DFT-r2SCAN run on low-density amorphous InGaZnO4 (5.53 g/cm³), O atom (bonded to 2 In and 2 Ga; 2.75 Å from the defect) at an O vacancy holding one H (charge -1; as H on metal; the missing O was bonded to 1 In and 2 Ga; nearest metals Ga at 1.6 Å, In at 2.1 Å, Ga at 2.5 Å, Zn at 3.4 Å and In at 3.5 Å) (remark: such values missed their lab check; a learned potential made the glass; metals trap two of the electrons, and in HSE06 such forms are almost never as stable as charge +1; includes a lasting rearrangement of the glass) finished: ¹⁷O quadrupole coupling C_Q (eQV_zz/h) = 2.30 MHz, η (EFG) = 0.33